Calculated properties

With r2SCAN, we obtain for an O atom (bonded to 2 In and 2 Ga; 2.52 Å from the defect) at interstitial H (charge +1; as a hydroxyl; nearest metals Ga at 2.4 Å, In at 2.6 Å, In at 2.8 Å, Zn at 2.9 Å and Ga at 3.1 Å) in amorphous InGaZnO4 (cooled at 270 K/ps) (remark: not checked against measurements; a learned potential made the glass; without the cell's charged background, about 0.2 eV higher per unit of positive charge; with the core hole its sign may differ) an initial-state O 1s binding-energy shift (relative to its element's mean in the defect-free film) of 0.14 eV and an initial-state O 1s binding-energy shift (relative to the same atom without the defect) of 0.11 eV.